Simulation summary

| compound | symmetry | system | functional | magnetic moment per atom [μB/atom] | expt. |
|---|---|---|---|---|---|
| magnetite (Fe3O4) | Fd-3m | +1% strain applied along the [110] axis | r2SCAN meta-GGA | 0.57 | unstrained Fe3O4 (inverse spinel, Fd-3m): saturation moment per atom 0.57 μB |